DFT results

At the PBEsol level, Heusler Co2MnGa (Fm-3m, No. 225) shows a magnetic moment of 1.02 μB/atom. As measured, Co2MnGa (Fm-3m) has a saturation moment per atom of 1.01 μB (cubic Heusler). At the PBEsol level, Co1 Fe2 (P-3m1, No. 164) (biaxially strained by +3% in the (0001) plane, cell otherwise fixed) shows a magnetic moment of 2.31 μB/atom.